DFT results

* S1 Zr2 in P-3m1: optPBE-vdW volume 20.5 Å3/atom